{"formula": "MgSn(BO3)2", "sg": "R-3", "xc": "r2SCAN", "modulus of rigidity [GPa]": 91, "Young's modulus (Y) [GPa]": 228}
{"formula": "LiMnO4·3H2O", "sg": "P63mc", "xc": "the RPA on the volume (on r2SCAN's orbitals)", "equilibrium volume V0 within the random phase approximation (RPA) [Å³ per atom]": 9.14}
{"formula": "NiTeO3", "sg": "Pnma", "xc": "HSEsol", "formation energy [eV atom⁻¹]": -1.20}
{"formula": "Rh2MgP", "sg": "Pnma", "xc": "r2SCAN", "volume [Å³ per atom]": 14.3}
{"formula": "AlGaCdS4", "sg": "I-4", "xc": "r2SCAN+rVV10", "bulk modulus B [GPa]": 46}
{"formula": "Bi4Ti3O12", "sg": "I4/mmm", "xc": "r2SCAN", "remark": "the crystal is unstable", "energy required to liberate one O2 molecule [eV per molecule]": 3.91}
{"formula": "AgLi3Se2", "sg": "Ibam", "case": "(1 2 1) slab", "xc": "r2SCAN", "E_surf [J/m2]": 0.35}
{"formula": "LiCuGe", "sg": "P-6m2", "xc": "r2SCAN", "volume [Å³ per atom]": 14.2}